DFT results

Formula & Symmetry & System & Functional & Volume [Å³ per atom] \\
\hline
WMoSe2Te2 & P3m1 & -1% biaxial strain in the (0001) plane & PBE+D3(BJ) & 21 \\